Relaxed structures from a DFT study of As on N's site at the perfect basal screw dislocation in GaN (P63mc)

They can include metastable forms and reference structures, such as a clean host or a free molecule. Learned potentials proposed many of the starting structures, and made any amorphous part.

The defect in the dipole's cell (AsGa288N287, charge +1, net moment 1 μB), relaxed in r2SCAN:
576
Lattice="16.6421 -15.5336 1.5917 16.5744 15.5336 -1.592 0 0 12.7345" pbc="T T T"
N 23.262 7.474 -0.66
Ga 10.366 8.077 -0.633
Ga 23.246 5.543 -0.535
N 12.207 7.449 -0.478
Ga 21.42 8.109 -0.502
N 21.433 10.055 -0.488
Ga 12.212 10.663 -0.497
N 21.417 4.885 -0.38
Ga 12.22 5.498 -0.417
N 17.738 7.46 -0.401
Ga 15.898 8.091 -0.398
N 15.902 10.041 -0.406
Ga 17.741 10.681 -0.396
N 15.903 4.865 -0.309
Ga 17.735 5.511 -0.313
N 17.739 12.631 -0.325
Ga 15.902 13.263 -0.305
N 12.203 2.264 -0.182
Ga 21.326 2.939 -0.176
N 17.717 2.275 -0.12
Ga 15.884 2.916 -0.138
N 15.924 -0.316 0.141
Ga 17.75 0.327 0.119
N 21.43 -0.323 0.216
Ga 12.238 0.319 0.184
N 3.865 2.274 0.204
Ga 29.797 2.922 0.217
N 17.764 -2.903 0.324
Ga 15.926 -2.265 0.301
Ga 23.234 0.33 0.306
N 12.244 -2.915 0.393
Ga 21.45 -2.277 0.419
N 10.428 -0.321 0.38
Ga 10.412 -2.264 0.536
N 25.989 2.258 0.455
Ga 23.303 -4.856 0.648
N 23.291 -2.897 0.62
Ga 7.612 2.901 0.556
N 7.614 4.851 0.606
N 10.402 -5.498 0.659
Ga 26.037 5.537 0.684
N 27.013 -5.502 0.926
Ga 6.7 -4.841 0.946
N 9.43 7.44 0.943
Ga 24.196 8.114 0.91
N 6.691 -2.889 0.968
Ga 27.023 -2.275 1.035
N 24.215 4.872 1.021
Ga 9.443 5.486 0.961
Ga 24.206 2.922 1.13
N 20.498 7.469 1.107
Ga 13.136 8.083 1.12
N 13.14 10.033 1.099
Ga 20.504 10.687 1.12
N 28.854 -2.92 1.187
Ga 4.856 -2.267 1.176
N 27.038 -0.326 1.167
N 9.393 2.249 1.243
N 13.147 4.859 1.198
Ga 20.488 5.525 1.215
N 14.976 7.453 1.194
Ga 18.657 8.1 1.185
N 18.665 10.048 1.188
Ga 14.978 10.672 1.187
Ga 6.647 0.351 1.317
N 18.658 4.873 1.287
Ga 14.98 5.503 1.269
N 14.978 12.623 1.269
Ga 18.663 13.268 1.275
N 4.84 -0.318 1.388
N 32.543 -0.321 1.444
Ga 28.852 0.319 1.391
N 20.438 2.273 1.436
Ga 13.132 2.912 1.401
Ga 1.157 0.327 1.474
N 14.965 2.271 1.469
Ga 18.619 2.924 1.459
N 15.03 -13.268 1.724
Ga 18.688 -12.612 1.745
N 18.674 -0.319 1.738
Ga 14.995 0.323 1.716
N 13.172 -0.321 1.791
Ga 20.493 0.332 1.761
N 28.82 2.269 1.773
Ga 4.8 2.925 1.834
N 18.7 -10.662 1.907
Ga 15.03 -10.021 1.923
N 15.006 -2.906 1.908
Ga 18.683 -2.269 1.91
N 13.192 -10.666 1.993
Ga 20.537 -10.023 1.994
N 15.011 -8.075 1.994
Ga 18.695 -7.439 2.006
N 18.694 -5.489 1.998
Ga 15.009 -4.853 1.995
N 20.523 -2.905 2.009
Ga 13.168 -2.268 1.957
N 24.285 -0.309 2.012
Ga 9.445 0.322 1.963
N 6.594 2.243 2.021
Ga 26.998 2.926 2.009
N 20.533 -8.074 2.09
Ga 13.174 -7.431 2.068
N 13.171 -5.489 2.08
Ga 20.534 -4.859 2.068
N 9.463 -2.901 2.169
Ga 24.242 -2.264 2.217
N 27.002 4.868 2.209
Ga 6.664 5.484 2.186
N 9.457 -8.061 2.254
Ga 24.235 -7.455 2.293
N 24.241 -5.498 2.258
Ga 9.473 -4.848 2.265
N 7.632 -5.475 2.521
Ga 26.078 -4.865 2.502
N 23.265 7.455 2.519
Ga 10.367 8.074 2.546
N 26.068 -2.909 2.581
Ga 7.64 -2.252 2.55
N 10.389 4.85 2.594
Ga 23.263 5.505 2.624
N 12.208 7.447 2.704
Ga 21.427 8.102 2.684
N 21.435 10.051 2.696
Ga 12.213 10.661 2.684
N 3.925 -2.898 2.768
Ga 29.785 -2.277 2.805
N 7.687 -0.309 2.76
Ga 26.052 0.319 2.763
N 23.193 2.247 2.806
Ga 10.377 2.907 2.833
N 21.427 4.878 2.799
Ga 12.219 5.497 2.765
N 17.738 7.459 2.784
Ga 15.898 8.091 2.786
N 15.903 10.04 2.777
Ga 17.741 10.681 2.788
N 15.902 4.865 2.875
Ga 17.735 5.511 2.873
N 17.74 12.63 2.858
Ga 15.904 13.263 2.876
N 2.083 -0.316 3.041
N 29.792 -0.325 2.961
Ga 3.908 0.34 3.028
N 12.202 2.264 3.002
Ga 15.882 2.916 3.049
Ga 21.391 2.928 2.973
Ga 31.62 0.319 3.051
N 17.712 2.273 3.068
N 17.773 -13.261 3.317
Ga 15.952 -12.616 3.329
N 15.921 -0.318 3.326
Ga 17.746 0.326 3.305
N 21.442 -0.323 3.393
Ga 12.238 0.32 3.368
N 3.87 2.274 3.388
Ga 29.772 2.918 3.365
N 15.947 -10.667 3.498
Ga 17.783 -10.023 3.507
N 17.763 -2.904 3.508
Ga 15.924 -2.266 3.485
Ga 23.249 0.343 3.466
N 25.99 2.242 3.539
N 21.465 -10.659 3.586
Ga 12.262 -10.019 3.61
N 17.773 -8.075 3.591
Ga 15.935 -7.437 3.585
N 15.932 -5.49 3.588
Ga 17.77 -4.854 3.581
N 12.245 -2.911 3.577
Ga 21.455 -2.277 3.598
N 10.428 -0.32 3.564
N 12.241 -8.073 3.663
Ga 21.465 -7.447 3.696
N 21.466 -5.494 3.674
Ga 12.245 -4.854 3.678
Ga 10.412 -2.262 3.72
Ga 7.611 2.903 3.741
Ga 10.403 -7.43 3.827
N 10.405 -5.485 3.846
Ga 23.304 -4.859 3.826
N 23.294 -2.9 3.795
N 7.613 4.852 3.79
Ga 26.051 5.512 3.835
N 23.301 -8.096 3.862
N 27.015 -5.507 4.103
Ga 6.698 -4.835 4.134
Ga 9.444 5.486 4.145
N 9.432 7.44 4.127
Ga 24.2 8.1 4.086
N 6.691 -2.885 4.154
Ga 27.024 -2.28 4.204
N 24.225 4.856 4.198
N 27.047 -0.332 4.332
Ga 24.218 2.906 4.265
N 20.5 7.462 4.288
Ga 13.136 8.08 4.302
N 13.142 10.029 4.28
Ga 20.504 10.685 4.304
N 28.856 -2.922 4.369
Ga 4.854 -2.266 4.362
N 9.392 2.25 4.427
N 13.146 4.86 4.383
Ga 20.497 5.516 4.391
N 14.976 7.452 4.378
Ga 18.66 8.097 4.369
N 18.665 10.046 4.372
Ga 14.98 10.671 4.369
Ga 6.646 0.352 4.501
N 18.664 4.871 4.469
Ga 14.979 5.502 4.453
N 14.983 12.621 4.451
Ga 18.661 13.268 4.46
N 4.839 -0.316 4.574
N 32.546 -0.321 4.624
Ga 28.861 0.311 4.564
N 20.467 2.272 4.597
Ga 13.13 2.912 4.586
Ga 18.64 2.921 4.633
Ga 1.159 0.327 4.656
N 14.962 2.271 4.653
N 15.02 -13.265 4.897
Ga 18.695 -12.612 4.93
N 18.679 -0.318 4.919
Ga 14.995 0.323 4.9
Ga 20.5 0.333 4.936
N 28.833 2.26 4.935
N 13.172 -0.32 4.976
Ga 4.798 2.925 5.021
N 18.703 -10.662 5.091
Ga 15.027 -10.024 5.102
N 15.006 -2.906 5.093
Ga 13.168 -2.267 5.142
Ga 18.685 -2.269 5.091
Ga 9.445 0.322 5.147
Ga 27.014 2.922 5.07
N 13.192 -10.67 5.17
Ga 20.539 -10.024 5.177
N 15.011 -8.076 5.176
Ga 13.174 -7.437 5.247
Ga 18.696 -7.44 5.189
N 18.694 -5.49 5.181
Ga 15.01 -4.854 5.179
Ga 20.533 -4.862 5.249
N 20.522 -2.909 5.187
N 24.29 -0.322 5.184
N 6.593 2.244 5.207
N 20.534 -8.076 5.272
N 13.172 -5.492 5.263
N 9.463 -8.077 5.43
N 24.239 -5.511 5.435
N 9.462 -2.898 5.354
Ga 24.242 -2.275 5.392
N 27.011 4.859 5.37
Ga 6.664 5.485 5.372
Ga 24.234 -7.464 5.474
Ga 9.471 -4.844 5.45
N 7.634 -5.484 5.703
Ga 26.075 -4.882 5.676
N 26.064 -2.932 5.745
Ga 7.64 -2.249 5.736
N 23.267 7.447 5.698
Ga 10.366 8.076 5.732
N 10.388 4.851 5.778
Ga 23.268 5.498 5.793
N 7.686 -0.307 5.945
Ga 26.059 0.315 5.901
Ga 12.219 5.498 5.95
N 12.207 7.45 5.888
Ga 21.429 8.098 5.864
N 21.436 10.048 5.879
Ga 12.221 10.648 5.868
N 3.923 -2.899 5.953
Ga 29.791 -2.282 5.983
N 23.202 2.234 5.985
Ga 10.376 2.908 6.017
N 21.432 4.873 5.981
N 17.738 7.458 5.966
Ga 15.898 8.09 5.969
N 15.902 10.04 5.962
Ga 17.74 10.681 5.971
N 17.737 12.631 6.043
N 29.8 -0.331 6.138
Ga 21.4 2.923 6.147
N 15.903 4.864 6.058
Ga 17.736 5.509 6.052
Ga 15.9 13.263 6.062
N 2.079 -0.316 6.227
Ga 3.904 0.34 6.214
Ga 31.626 0.316 6.23
N 12.202 2.264 6.187
N 17.716 2.272 6.24
Ga 15.885 2.915 6.227
N 17.776 -13.261 6.497
Ga 15.955 -12.616 6.499
N 15.925 -0.317 6.509
Ga 17.751 0.325 6.486
Ga 29.807 2.917 6.513
N 21.439 -0.331 6.57
Ga 12.238 0.32 6.552
Ga 23.244 0.324 6.63
N 26.019 2.247 6.621
N 3.864 2.275 6.573
N 15.948 -10.668 6.677
Ga 17.783 -10.023 6.689
N 17.766 -2.904 6.692
Ga 15.926 -2.267 6.669
N 10.428 -0.321 6.749
N 21.464 -10.658 6.772
Ga 12.267 -10.02 6.785
N 12.243 -8.075 6.846
N 17.773 -8.075 6.774
Ga 15.936 -7.438 6.767
N 15.933 -5.49 6.772
Ga 17.771 -4.854 6.765
N 12.245 -2.912 6.76
Ga 21.449 -2.285 6.776
Ga 21.461 -7.453 6.88
N 21.459 -5.501 6.858
Ga 12.245 -4.856 6.86
Ga 10.412 -2.263 6.905
Ga 7.61 2.903 6.926
N 23.301 -8.093 7.049
Ga 10.404 -7.434 7.003
N 10.405 -5.489 7.028
Ga 23.298 -4.881 7
N 23.282 -2.931 6.957
N 7.614 4.853 6.975
Ga 26.052 5.522 6.994
N 27.013 -5.5 7.291
Ga 6.699 -4.839 7.315
N 6.691 -2.888 7.337
Ga 27.038 -2.344 7.349
Ga 9.443 5.488 7.329
N 9.431 7.443 7.311
Ga 24.198 8.099 7.265
N 27.071 -0.399 7.444
Ga 24.243 2.917 7.415
N 24.23 4.858 7.378
N 28.87 -2.938 7.55
Ga 4.855 -2.267 7.545
N 20.5 7.463 7.47
Ga 13.137 8.079 7.488
N 13.142 10.028 7.469
Ga 20.505 10.683 7.486
N 9.392 2.25 7.612
N 13.147 4.861 7.566
Ga 14.981 5.501 7.636
Ga 20.493 5.517 7.567
N 14.977 7.451 7.561
Ga 18.659 8.098 7.551
N 18.665 10.046 7.555
Ga 14.979 10.672 7.554
N 14.975 12.623 7.637
Ga 18.661 13.268 7.643
Ga 28.869 0.297 7.737
Ga 6.646 0.352 7.685
N 18.661 4.87 7.65
N 4.839 -0.317 7.757
N 32.537 -0.319 7.814
Ga 1.152 0.327 7.843
N 14.965 2.271 7.834
N 20.453 2.263 7.762
Ga 13.132 2.913 7.769
Ga 18.628 2.92 7.808
N 15.041 -13.269 8.071
Ga 18.686 -12.613 8.116
N 18.683 -0.319 8.103
Ga 14.996 0.323 8.083
Ga 20.507 0.325 8.12
N 28.897 2.247 8.087
Ga 27.14 2.961 8.058
N 13.173 -0.321 8.159
Ga 4.798 2.925 8.204
N 13.196 -10.672 8.347
N 18.699 -10.663 8.277
Ga 15.031 -10.024 8.283
N 15.007 -2.906 8.276
Ga 13.169 -2.268 8.326
Ga 18.687 -2.27 8.276
N 24.221 -0.4 8.347
Ga 9.444 0.322 8.331
Ga 20.536 -10.025 8.363
N 15.012 -8.076 8.359
Ga 13.175 -7.435 8.427
Ga 18.695 -7.439 8.374
N 13.172 -5.491 8.445
N 18.695 -5.489 8.366
Ga 15.01 -4.854 8.362
Ga 20.535 -4.861 8.435
N 20.528 -2.906 8.375
N 6.592 2.243 8.39
N 20.532 -8.077 8.459
N 9.462 -2.903 8.538
N 27.022 4.867 8.522
N 9.463 -8.074 8.607
N 24.238 -5.495 8.626
Ga 9.472 -4.851 8.634
Ga 24.196 -2.338 8.567
Ga 6.664 5.486 8.556
Ga 24.234 -7.456 8.661
N 7.633 -5.486 8.885
Ga 26.078 -4.871 8.869
N 26.067 -2.897 8.937
Ga 7.64 -2.252 8.919
N 23.266 7.448 8.878
Ga 10.365 8.078 8.917
Ga 26.033 -0.034 8.987
N 10.389 4.852 8.961
Ga 23.258 5.502 8.971
Ga 21.427 8.099 9.047
N 3.923 -2.9 9.136
N 7.686 -0.309 9.127
Ga 12.219 5.499 9.134
N 12.206 7.451 9.073
N 17.739 7.458 9.149
N 15.902 10.041 9.145
N 21.436 10.048 9.062
Ga 12.216 10.653 9.054
Ga 29.782 -2.281 9.172
N 23.155 2.241 9.182
Ga 10.377 2.908 9.2
N 15.904 4.864 9.242
N 21.419 4.876 9.162
Ga 17.737 5.509 9.236
Ga 15.898 8.09 9.153
Ga 17.74 10.681 9.154
N 17.736 12.631 9.226
Ga 15.899 13.265 9.245
N 29.776 -0.325 9.335
Ga 21.341 2.93 9.315
N 2.079 -0.316 9.41
Ga 3.904 0.34 9.396
Ga 31.61 0.321 9.42
N 12.203 2.264 9.37
N 17.719 2.274 9.426
Ga 15.886 2.915 9.412
N 17.762 -13.26 9.686
Ga 15.935 -12.619 9.694
N 15.925 -0.317 9.692
Ga 12.238 0.32 9.735
Ga 17.752 0.326 9.669
Ga 29.746 2.921 9.746
N 21.447 -0.322 9.764
Ga 23.268 0.331 9.831
N 3.864 2.274 9.756
N 15.941 -10.67 9.865
Ga 17.779 -10.025 9.874
Ga 17.771 -4.853 9.949
N 12.244 -2.915 9.943
N 17.766 -2.903 9.876
Ga 15.927 -2.266 9.852
N 10.428 -0.321 9.931
As 25.932 2.139 9.914
N 21.464 -10.658 9.956
Ga 12.28 -10.008 9.965
N 12.247 -8.069 10.029
N 17.772 -8.076 9.959
Ga 15.935 -7.438 9.952
N 15.933 -5.49 9.956
N 21.463 -5.496 10.044
Ga 12.243 -4.859 10.043
Ga 21.45 -2.275 9.97
Ga 21.462 -7.449 10.064
Ga 10.412 -2.264 10.088
Ga 7.611 2.903 10.108
N 23.301 -8.092 10.233
Ga 10.4 -7.448 10.19
N 10.403 -5.499 10.213
Ga 23.3 -4.869 10.204
N 23.288 -2.912 10.177
N 7.614 4.853 10.158
Ga 26.051 5.464 10.197
Ga 24.202 8.089 10.449
N 27.011 -5.497 10.477
Ga 6.7 -4.843 10.499
N 6.691 -2.891 10.521
Ga 9.444 5.488 10.512
N 9.431 7.443 10.495
Ga 27.028 -2.326 10.598
N 24.178 4.885 10.586
N 28.861 -2.928 10.74
Ga 4.855 -2.267 10.727
N 27.04 -0.355 10.724
N 13.147 4.86 10.749
N 14.976 7.453 10.744
N 20.5 7.466 10.655
Ga 13.136 8.082 10.673
Ga 18.658 8.098 10.734
N 13.14 10.032 10.653
N 18.665 10.047 10.738
Ga 14.979 10.673 10.738
Ga 20.503 10.686 10.668
N 9.393 2.25 10.794
Ga 23.88 2.987 10.805
N 18.66 4.872 10.836
Ga 14.981 5.502 10.819
Ga 20.491 5.521 10.757
N 14.977 12.624 10.821
Ga 18.661 13.269 10.825
N 4.84 -0.318 10.94
Ga 28.852 0.313 10.948
Ga 6.646 0.352 10.867
N 32.537 -0.318 10.994
Ga 1.152 0.328 11.025
N 14.966 2.271 11.018
N 20.458 2.279 10.97
Ga 13.133 2.913 10.952
Ga 18.627 2.923 11
N 15 -13.263 11.272
Ga 18.686 -12.612 11.298
N 13.173 -0.321 11.342
N 18.682 -0.315 11.287
Ga 14.996 0.323 11.266
Ga 20.504 0.335 11.304
N 28.837 2.268 11.359
Ga 4.798 2.925 11.386
N 13.18 -10.668 11.541
N 18.699 -10.662 11.46
Ga 15.024 -10.027 11.47
Ga 20.536 -10.023 11.546
N 15.01 -8.078 11.543
N 18.694 -5.489 11.549
Ga 15.01 -4.852 11.545
N 15.007 -2.905 11.459
Ga 13.168 -2.269 11.508
Ga 18.685 -2.267 11.46
Ga 9.445 0.322 11.514
N 20.533 -8.075 11.643
Ga 13.176 -7.43 11.613
Ga 18.695 -7.439 11.557
N 13.172 -5.488 11.629
Ga 20.533 -4.859 11.62
N 20.524 -2.905 11.561
N 24.273 -0.312 11.584
N 6.592 2.243 11.572
N 9.463 -2.903 11.721
Ga 6.664 5.486 11.739
N 9.463 -8.112 11.794
Ga 24.234 -7.457 11.847
N 24.239 -5.501 11.814
Ga 9.472 -4.85 11.816
Ga 24.236 -2.266 11.775
Ga 27.089 3.029 11.781
N 27.01 4.93 11.792
N 7.635 -5.493 12.068
Ga 26.074 -4.873 12.061
N 26.062 -2.914 12.142
Ga 7.641 -2.251 12.101
N 10.389 4.851 12.144
N 3.923 -2.898 12.318
N 7.687 -0.309 12.31
Ga 26.034 0.314 12.339
Ga 29.786 -2.277 12.362
N 23.122 2.256 12.442
Ga 10.378 2.908 12.383
N 29.787 -0.324 12.52
N 2.08 -0.315 12.591
Ga 3.905 0.339 12.579
Ga 31.618 0.317 12.605
N 17.763 -13.26 12.867
Ga 15.937 -12.617 12.874
N 15.941 -10.668 13.048
N 21.464 -10.658 13.139
Ga 17.779 -10.024 13.057
N 17.771 -8.075 13.142
Ga 15.934 -7.438 13.135
N 15.932 -5.49 13.139
Ga 17.77 -4.853 13.132
Ga 12.283 -9.995 13.162
N 12.247 -8.061 13.214
Ga 21.464 -7.446 13.248
N 21.466 -5.492 13.227
Ga 12.242 -4.859 13.227
N 23.301 -8.093 13.417
Ga 10.397 -7.447 13.371
